Simulation summary

isolated slab with 8 metal-atom layers built from bulk P42/nmc Hf$_{0.5}$Zr$_{0.5}$O$_{2}$ in the (112) orientation, indexing cell: 3.6 × 3.6 × 5.2 Å, cation order: alternating Hf/Zr planes, biaxial strain: -1.5%, adsorbates: none; one-shot HSE06 on r2SCAN+rVV10 orbitals and geometries (remark: not checked against measurements; the k-mesh can miss a band edge); IE (higher-E$_{vac}$ face): 6.74 eV; ionization energy of the surface with the lower vacuum level: 6.68 eV; electron affinity χ on the side with the higher vacuum level: 2.10 eV; electron affinity of the surface with the lower vacuum level: 2.04 eV; calculated E$_{gap}$ (counting any surface states): 4.64 eV
vacuum-separated HfO$_{2}$ ($\bar{1}$01) slab containing 8 cation layers and constructed from the monoclinic structure (space group P21/c), 2-by-1 cell, both faces clean; r2SCAN+rVV10 (remark: not checked against measurements; the k-mesh can miss a band edge); VBM depth below the mean vacuum level of the two faces: 6.89 eV; χ (mean of both faces): 2.36 eV; calculated E$_{gap}$ (counting any surface states): 4.53 eV
vacuum-separated ZrO$_{2}$ (110) slab containing 8 cation layers and constructed from the monoclinic structure (space group P21/c), 39 Å² surface cell, 1 NH$_{3}$ added to each of the top and bottom faces; r2SCAN+rVV10 (remark: the same calculation in HSE06 missed its lab check; sensitive to the arrangement of H; the k-mesh can miss a band edge); ionization energy from the bulk VBM averaged over both surfaces: 4.88 eV
(0001) slab in vacuum with 10 cation layers cleaved from bulk wurtzite GaN (space group P6_3mc), 2×2 in-plane supercell, A = 35 Å², 3 OH⁻ added to the positive termination and an equal number of H⁺ to the negative one; r2SCAN+rVV10 (remark: the same calculation in HSE06 missed its lab check; sensitive to the arrangement of H; the k-mesh can miss a band edge); ionization energy from the bulk VBM at the positive polar surface: 7.17 eV; IP (bulk VBM, P⁻ surface): 4.09 eV
a free-standing (100) film of 6 cation layers cut from α-PbO2-type (Pbcn) TiO2, indexed on a 4.5 × 5.5 × 4.9 Å cell, bare; r2SCAN+rVV10 (remark: not checked against measurements; the k-mesh can miss a band edge); VBM depth below the mean vacuum level of the two faces: 8.12 eV; χ (mean of both faces): 5.15 eV; calculated E$_{gap}$ (counting any surface states): 2.98 eV